Formula  Space group  System  expt.  Method  Result
CSi  P-6m2  -2% uniaxial strain along [0001]  unstrained CSi (3C, F-43m): smallest direct gap = 5.8 eV (X5v-X1c critical point transition, assigned with band calculation, reflectivity)  DFT-LDA  theoretical smallest direct gap 1.721 eV
HgLi2Se2SiTe2  Fmm2  -  -  PET-MAD-S 1.6 (machine-learned potential)  energy of formation -0.69 eV per atom